DFT results

harmonic transition-state theory on rev-vdW-DF2 predicts that the reaction Ru(PhEt)(chd)* → Ru(cyclo[CH2CHCHCHCHCH])(PhEt)* + H* on Ru(10-15) (PhEt: ethylbenzene, chd: 1,3-cyclohexadiene) (remark: this method missed its lab check on barriers) has a log₁₀(k_−1/s⁻¹), reverse step, per site with θ = 1 for each reacting adsorbate, T = 300 °C of 6.2 and a log10 of the probability of reaction per surface impingement from the gas at 300 °C of 0.0.
harmonic transition-state theory on RPBE//rev-vdW-DF2 gives *CH2NH2 → *CHNH2 + *H on t-MoSi2(112) (tetragonal phase, Si-terminated) (remark: the surface itself rearranges) a log₁₀(k_−1/s⁻¹), reverse step, per site with θ = 1 for each reacting adsorbate, T = 300 °C of 1.3.